Computed values

crystal; system; functional; remark; minimum adsorbate–surface Ta–Al distance [angstrom]; minimum adsorbate–surface N–Al distance [angstrom]; internal C-C bond length of the adsorbate [angstrom]; internal Ta-C bond length of the adsorbate [angstrom]; internal Ta-N bond length of the adsorbate [angstrom]; internal C-N bond length of the adsorbate [angstrom]
Ta((CH3)3CN) adsorbed on Al-terminated Al3Ta(110) precovered with 17.2 Al per nm²; in-plane cell area 1.4 nm²; rev-vdW-DF2; "the surface itself rearranges; the layer rearranges into a higher form than its reference, and a lower one may exist; an adsorbed state may be short-lived"; 2.59; 1.94; 1.53; 2.79; 2.15; 1.50